1. Ba2FeTe3 (space group P-6): PET-OMat-S (machine-learned potential) mean atomic volume 50.3 A^3/atom
2. AlSi2TaO8 (space group I-4m2): PBE mean atomic volume 10.0 A^3/atom
3. B3P2As (space group Cm): HSE06@PBE calculated direct gap Eg,dir 2.103 eV
4. WS2 (space group P63mc): rev-vdW-DF2 D(E) averaged from about 0.2 eV below to about 0.2 eV above EF 0.361 states/eV per atom
5. In2PtBi2 (space group C2/c): PET-OMat-S (machine-learned potential) E_form -0.19 eV/atom
6. ordered Sn0.5Si0.5AlO3 (space group P-6m2), under 3 GPa pressure: PBE D(E) averaged from about 0.2 eV below to about 0.2 eV above EF 0.227 states/eV per atom
7. YIn2GaO6 (space group R3), uniaxially strained by +2% along [1-100]: HSE06 calculated direct gap Eg,dir 3.587 eV
8. SrSi2 (space group P4132), -4.5% biaxial strain in the (111) plane, other dimensions held: r²SCAN strain energy per atom 54.32 meV per atom, direction-averaged in-plane stress σip (positive for tension) -9.149 GPa
9. ordered Hg0.25Zn0.75S0.5Se0.5 (space group P3m1): LDA min. optical phonon freq. at Γ (imag. as negative) 29.87 cm-1
10. β-MoSi2 (space group P6222), +2% biaxial strain in the (0001) plane: r²SCAN min. optical phonon freq. at Γ (imag. as negative) 196.0 cm-1
11. ordered Ga0.25In0.75Sb (space group Amm2), uniaxially strained by +3.6% along [010]: PBEsol unit-cell parameter a 4.536 Å, b 9.417 Å, c lattice constant 12.59 Å, calculated density 5.565 g/cm3, average nearest-neighbour interatomic distance 2.760 Å, shortest center-to-vertex distance in the Sb coordination polyhedron 2.714 Å
12. CoPtNi6 (space group Fm-3m): EAM (force field) min. optical phonon freq. at Γ (imag. as negative) 98.47 cm-1
13. ordered Ta0.5Nb0.5P (space group P-6m2): PBEsol C13 173.7 GPa, C33 256.6 GPa, C44 104.7 GPa, νH 0.347, polycrystalline longitudinal sound velocity 5.632 km/s, polycrystalline transverse sound velocity 2.727 km/s
14. K2Na2OI2 (space group I4/mmm), +3.6% [100]/[001] shear strain: r²SCAN average nearest-neighbour interatomic distance 2.598 Å, shortest center-to-vertex distance in the Na coordination polyhedron 2.220 Å, maximum distance from Na to its first-shell neighbors 2.220 Å
15. MoSSe (space group Cm), +0.5% (100) biaxial strain: PBE+D3(BJ) maximum distance from S to its first-shell neighbors 2.416 Å, out-of-plane strain ε⊥ for the (100) orientation -0.190 %
16. SnH4 (space group Pban): PBE0 calculated direct gap Eg,dir 6.860 eV